Computed values

r²SCAN predicts that Mg3 Rh4 Si1 in I4/mmm, no. 139 has a Rh-site V_zz of -0.71 ×10²¹ V/m², a Rh quadrupolar asymmetry parameter η_Q of 0.74, a Si-site V_zz of 0.22 ×10²¹ V/m² and a Si quadrupolar asymmetry parameter η_Q of 0.00.
r²SCAN predicts that KAgHfF6 in P312 has a Hf-site V_zz of 6.41 ×10²¹ V/m², a Hf quadrupolar asymmetry parameter η_Q of 0.00, a magnitude of the Hf quadrupole coupling constant of 523 MHz, a Hf NQR frequency ν_NQR (highest line) of 112 MHz, a F-site V_zz of -2.79 ×10²¹ V/m² and a F quadrupolar asymmetry parameter η_Q of 0.76.
r2SCAN+rVV10 predicts that Ba2 Bi1 Pd6 Te1 in C2/m, no. 12 has a Ba-site V_zz of 3.65 ×10²¹ V/m², a Ba quadrupolar asymmetry parameter η_Q of 0.66, a magnitude of the Ba quadrupole coupling constant of 20.8 MHz, a Ba NQR frequency ν_NQR (highest line) of 11.1 MHz, a Bi-site V_zz of 16.4 ×10²¹ V/m² and a Bi quadrupolar asymmetry parameter η_Q of 0.14.
r²SCAN gives Be3 F12 K2 Mg2 in P213, no. 198 a Be-site V_zz of 0.074 ×10²¹ V/m², a Be quadrupolar asymmetry parameter η_Q of 0.47, a magnitude of the Be quadrupole coupling constant of 0.095 MHz and a Be NQR frequency ν_NQR (highest line) of 0.049 MHz.